1. low quartz (SiO$_2$), Li$_{\mathrm{i}}$-N$_{\mathrm{O}}$, spin state with total moment 1 μB for defect charge -1 and 0 μB for defect charge -2, metastable form of the defect at charge -2: DFT-HSE06 (remark: one charge is never the lowest (negative U); the pair isn't bound at some charges; such energies were too low in their lab check) vertical photoionization energy (electron release from charge -2) 2.95 eV, vertical emission energy if radiative (hole capture at charge -2) 4.87 eV
2. glassy InGaZnO$_4$, O atom (neighbours Ga at 2.01 Å (which has 5 O), Ga at 2.02 Å (6 O), In at 2.15 Å (6 O), Zn at 2.18 Å (4 O); 2.83 Å from the defect) at an O vacancy holding one H (charge 0; as H on metal; the missing O was bonded to 1 In, 1 Ga and 1 Zn; nearest metals Ga at 1.9 Å, Zn at 1.9 Å, In at 2.5 Å, Ga at 2.6 Å and In at 2.9 Å): LAK on r2SCAN geometries (remark: a learned potential made the glass; it may ionize in a larger cell; this form is never the stable one in HSE06) net s spin on the atom (in its PAW sphere) 0.007 electrons, net p spin on the atom (in its PAW sphere) 0.054 electrons
3. decomposition of surface-bound CH$_3$CH(CH$_3$)OH to surface-bound CH$_3$CH(CH$_2$)OH and H on Mo(110) with 1.8 coadsorbed CH$_2$CHCHCH$_2$ per nm², cell cross-section 1.12 nm^2: harmonic transition-state theory on RPBE//rev-vdW-DF2 (remark: the layer has a lower arrangement that the search missed; any barrier to entering the layer is left out; may be too fast, as any rise to the separated fragments isn't counted) log10 of the reaction probability per collision from the gas (300 °C, if the layer doesn't block it) -12.8
4. the reaction Rh(hfac)(CO)2* → Rh(CF3C(O)CC(CF3)O)(CO)2* + H* on Rh(211) precovered with 4.5 Si per nm², 1.78 nm² cell, hfac: hexafluoroacetylacetonate: optB88-vdW//rev-vdW-DF2 (remark: the same calculation in rev-vdW-DF2 missed its lab check on clean surfaces' barriers) activation barrier from the adsorbed reactant 0.99 eV, energy of the transition state relative to the gas-phase reactant -2.34 eV
5. monoclinic ZrO2 (P21/c), Al on Zr's site next to C on O's site, charge +2, spin 1/2, on the O site with 3 Zr at a mean 2.09 Å, about C1 symmetry, nucleus: Zr with 7 O at 2.03 to 2.36 Å, 3.41 Å from the atom with the most spin: DD-PBE0 on HSE06 geometries (remark: the isotropic part lacks core polarization) axial ⁹¹Zr hyperfine coupling b (A∥ = a + 2b) -1.08 MHz
6. uncovered (110) face of tungsten, W atom (in Cl4W; bonded to 4 Cl, and to 4 W of the surface) of reacted WCl6 (split into Cl4W (on W) and 2 × Cl (on W)), adsorption density 0.88 nm⁻²: r2SCAN ΔSCF on r2SCAN+rVV10 geometries (remark: its lab check passed, but had no case like this; other products may be lower; less sure for a transition metal in a compound) core-level W 4f7/2 binding energy (from the Fermi level, calibrated to one measured line) 31.64 eV, core-level W 4f7/2 binding-energy shift (relative to the substrate's own line) 0.25 eV, initial-state part of the W 4f7/2 shift (relative to the substrate's own line) 0.69 eV, final-state (screening) part of the W 4f7/2 shift (relative to the substrate's own line) -0.44 eV
7. SiHCl2 adsorbed on Si-terminated PtSi(011) (axes b < a < c) precovered with 4.4 PF3 per nm², cell cross-section 1.58 nm^2: optB88-vdW//rev-vdW-DF2 (remark: the same calculation in rev-vdW-DF2 missed its lab check on clean surfaces; the surface itself rearranges; the layer rearranges into a higher form than its reference, and a lower one may exist; an adsorbed state may be short-lived; the layer has a lower arrangement that the search missed; the search may have missed a lower arrangement of the layer) formation energy (against HCl(g), SiH4(g) and H2(g)) -2.37 eV, change in adsorption energy from the clean surface (positive if weaker) 0.35 eV
8. bare anatase TiO2(101), O atom (bonded to H and C, and to Ti of the surface) of intact adsorbed EtOH, coverage 0.86 per nm²: r2SCAN+rVV10 bond length O-H 0.97 Å, bond length O-C 1.45 Å, bond length O-Ti (to the surface) 2.21 Å, height above the adsorbate-free surface's top heavy atom 1.2 Å
9. gallium zinc oxide (amorphous, 2 Ga per 1 Zn), O atom (bonded to 2 Ga and 2 Zn at 1.89 to 2.05 Å), no defects, quench #8: HSE06 on r2SCAN geometries (remark: such values missed their lab check; a learned potential made the glass) quadrupole coupling C_Q of ¹⁷O -2.94 MHz
10. decomposition of surface-bound Ir(CH$_2$CHCH$_2$)$_3$ to surface-bound Ir(CH$_2$CHCH$_2$)$_2$(CH$_2$CHCH) and H on Ir(111) with 3.1 coadsorbed CH$_2$CHCH$_2$ per nm², cell cross-section 1.61 nm^2: r2SCAN+rVV10//rev-vdW-DF2 (remark: the same calculation in rev-vdW-DF2 missed its lab check on clean surfaces' barriers; the barrier may be far too high, as the path may not begin at the reactant's lowest pose) activation barrier from the adsorbed reactant 0.55 eV
11. a-In–Ga–Zn–O with cation ratio In:Ga:Zn = 2:1:1, H atom (of a hydroxyl; nearest O at 0.981 and 2.00 Å; its O has Ga at 1.88 Å (which has 4 O), Ga at 1.92 Å (5 O)) at interstitial H (charge +1; as a hydroxyl; nearest metals Ga at 2.4 Å, Ga at 2.6 Å, Ga at 2.8 Å, In at 3.1 Å and Zn at 3.1 Å): DFT-r2SCAN (remark: such values missed their lab check, which had only other elements; a learned potential made the glass) quadrupole coupling C_Q of ²H 0.246 MHz, field-gradient asymmetry η 0.09
12. initially bare NiSi(010) surface (Pnma, shortest axis b) at an adsorbed O coverage of 3.5 nm⁻², removal of one surface atom as SiO(g), 1.13 nm^2 surface supercell: r2SCAN+rVV10 (remark: not checked against measurements; a rebuilt layer, which a real surface needn't reach; an upper bound; the starting surface has a lower form) removal energy (at the easiest site found, with any ligands taken from the surface) 4.68 eV